Simulation summary

| Compound | Symmetry | System | Functional | Remark | Result |
|---|---|---|---|---|---|
| zinc-blende BP | F-43m | S on P's site | r²SCAN with HSE06 band edges + a hydrogenic model with r²SCAN's band mass | this method missed its lab check | transition level above valence band (+1/0) 1.91 eV; transition level below conduction band (+1/0) 0.06 eV |
| RhAl (rhodium aluminide) | Pm-3m | cleavage along the (111) plane, split across an interplanar gap of 0.86 Å, exposing aluminum on one face and rhodium on the opposite face | r2SCAN | - | rigid separation energy (at a rigid opening of 0.15 Å) 0.136 J/m²; rigid separation energy (at a rigid opening of 0.3 Å) 0.462 J/m²; rigid separation energy (at a rigid opening of 0.45 Å) 0.881 J/m²; rigid separation energy (at a rigid opening of 0.6 Å) 1.335 J/m²; rigid separation energy (at a rigid opening of 0.8 Å) 1.942 J/m²; rigid separation energy (at a rigid opening of 1.05 Å) 2.646 J/m² |